According to LDA, CuAu-ordered GaAlN2 (+2.4% biaxial strain in the (001) plane) has a total energy per atom referenced to zero strain of 9.671 meV/atom and an average in-plane stress (tensile positive) of 6.056 GPa.
At the PET-OMat-S (machine-learned potential) level, nickeline (nickel arsenide) (P63/mmc) (-1% biaxial strain in the (0001) plane) shows a total energy per atom referenced to zero strain of 2.021 meV/atom and an average in-plane stress (tensile positive) of -2.301 GPa.
At the PBEsol level, stishovite (SiO2) (P42/mnm) (+1% uniaxial strain along [110]) shows a total energy per atom referenced to zero strain of 1.291 meV/atom and a stress along the uniaxial loading direction (positive for tension) of 5.394 GPa.
According to bond-order (force field), zinc telluride (ZnTe) (+0.5% biaxial strain in the (111) plane) has a total energy per atom referenced to zero strain of 0.417 meV/atom and an average in-plane stress (tensile positive) of 0.484 GPa.
According to PBE, Li2PdO2 (Immm) (-0.75% uniaxial strain along [010]) has a total energy per atom referenced to zero strain of 0.232 meV/atom and a stress along the uniaxial loading direction (positive for tension) of -0.921 GPa.
According to GFN1-xTB (tight binding), InAlP2 (P-4m2) (-3.6% uniaxial strain along [100], other dimensions held) has a total energy per atom referenced to zero strain of 11.92 meV/atom and a stress along the uniaxial loading direction (positive for tension) of -4.622 GPa.
At the LDA level, Al2PSb (P-4m2) (-1.2% uniaxial strain along [110]) shows a total energy per atom referenced to zero strain of 0.778 meV/atom and a stress along the uniaxial loading direction (positive for tension) of -0.857 GPa.
At the PBE+D4 level, cadmium telluride (CdTe) (+0.8% uniaxial strain along [110]) shows a total energy per atom referenced to zero strain of 0.190 meV/atom and a stress along the uniaxial loading direction (positive for tension) of 0.282 GPa.
According to PBE, AlBP2 (R3m) (-1.5% biaxial strain in the (11-20) plane, other dimensions held) has a total energy per atom referenced to zero strain of 6.505 meV/atom and an average in-plane stress (tensile positive) of -4.394 GPa.
According to PET-OMAD-S (machine-learned potential), calcium cyanamide (CaCN2) (R-3m) (+1.6% biaxial strain in the (0001) plane) has a total energy per atom referenced to zero strain of 2.408 meV/atom and an average in-plane stress (tensile positive) of 1.646 GPa.
According to PET-MAD-S 1.6 (machine-learned potential), L12 YIn3 (+0.5% biaxial strain in the (001) plane) has a total energy per atom referenced to zero strain of 0.308 meV/atom and an average in-plane stress (tensile positive) of 0.400 GPa.
According to PET-MAD-S 1.6 (machine-learned potential), tetragonal hafnium dihydride (+1.6% biaxial strain in the (001) plane, other dimensions held) (remark: doubtful: it relaxed to a cell whose proportions differ from the given one's by over 8%) has a total energy per atom referenced to zero strain of 3.701 meV/atom and an average in-plane stress (tensile positive) of 4.200 GPa.
At the PET-OMAD-S (machine-learned potential) level, rock-salt cesium fluoride (Fm-3m) (-2% biaxial strain in the (001) plane) shows a total energy per atom referenced to zero strain of 3.803 meV/atom and an average in-plane stress (tensile positive) of -1.226 GPa.
According to GFN1-xTB (tight binding), boron nitride (BN) (P-6m2) (-2% biaxial strain in the (0001) plane) has a total energy per atom referenced to zero strain of 26.40 meV/atom and an average in-plane stress (tensile positive) of -23.95 GPa.
At the LDA level, Ca3PCl3 perovskite (+1.5% biaxial strain in the (001) plane) shows a total energy per atom referenced to zero strain of 4.185 meV/atom and an average in-plane stress (tensile positive) of 1.738 GPa.
According to optB86b-vdW, Ge2Si (I41/amd) (+1% biaxial strain in the (001) plane) has a total energy per atom referenced to zero strain of 1.815 meV/atom and an average in-plane stress (tensile positive) of 1.273 GPa.